Computed values

bare Ru(0001), reaction [C9H15N2]* + Hf(NMe2)4 → NMe2* + [C9H15N2]Hf(NMe2)3* (Hf(NMe2)4 = tetrakis(dimethylamido)hafnium) at a full inhibitor layer of 1,3-diisopropylimidazol-2-ylidene (bound by IiPr → C9H15N2* + ½ H2; 1.9 per nm²), 1.57 nm² cell by r2SCAN+rVV10 (remark: not checked against measurements; from a constrained structure, not a true saddle) -> ΔETS (vs. separated reactants) 3.38 eV, energy barrier with respect to the adsorbed state 4.15 eV
pristine W(110), reaction HfCp(NMe2)3 → C11H22HfN3* + H* (by C-H scission; HfCp(NMe2)3 = (cyclopentadienyl)tris(dimethylamido)hafnium) at a full inhibitor layer of butanethiol (bound by BuSH → C4H9S* + ½ H2; 6.1 per nm²), A = 1.48 nm² per cell by optB88-vdW//r2SCAN+rVV10 (remark: not checked against measurements; from a constrained structure, not a true saddle) -> ΔETS (vs. separated reactants) 8.10 eV, energy barrier with respect to the adsorbed state 8.83 eV, inhibitor-induced shift in transition-state energy (inhibited minus uninhibited surface, each at its best site) 10.62 eV
dried amorphous SiO2, with strained, exposed Si and 1.4 free OH per nm², reaction O-[C3H9Si]* + HfCl4 → O-HfCl3* + [C3H9Si]Cl at a full inhibitor layer of (dimethylamino)trimethylsilane (bound by SiMe3(NMe2) → SiC3H9* + C2H6N*; 0.7 per nm²), 1.45 nm² cell by r2SCAN+rVV10 (remark: not checked against measurements; one patch of a glass that a learned potential made; the slab has a lower form) -> ΔETS (vs. separated reactants) 1.22 eV, energy barrier with respect to the adsorbed state 2.19 eV, reaction energy with the products still adsorbed, referenced to the separated reactants 0.35 eV, ΔE, separated reactants → separated products 0.08 eV
pristine Cu(111), reaction C8H17S* + H2O → OctSH + OH* at a full inhibitor layer of 1-octanethiol (bound by OctSH → C8H17S* + ½ H2; 6.1 per nm²), A = 1.48 nm² per cell by rev-vdW-DF2//r2SCAN+rVV10 (remark: r2SCAN+rVV10 missed its lab check on layers' densities and losses; a higher saddle may lie on the way; a lower path may exist) -> ΔETS (vs. separated reactants) 1.14 eV, largest barrier from any local minimum along the path 0.72 eV